Calculated properties

formula & symmetry & case & theory & E_vac − E_F [eV] \\
\hline
ILa2Ni2(11-20) & #187 & 4.1 Å slab & GGA-PBEsol & 3.06 \\